optB88-vdW//rev-vdW-DF2 predicts that RuO(acac)* on Ru(10-15) (acac: acetylacetonate) (remark: the same calculation in rev-vdW-DF2 missed its lab check) has a ΔEf [Ru(s), CH4(g), H2O(g), H2(g) reference] of 2.72 eV.